With PBE, we obtain for a neutral Zr-on-Hf antisite defect (site 2 of 2) in Hf₃ZrO₈ [I4̄2m] (24-atom cell, from the pure elements) (remark: doubtful: it includes the strain energy of another functional's geometry) a formation energy of 0.27 eV.
With MACE-MPA-0 (machine-learned potential), we obtain for a neutral missing Sb atom in Na₃SbO₃ [I4̄3m] (28-atom cell, from the pure elements) a formation energy of 7.06 eV.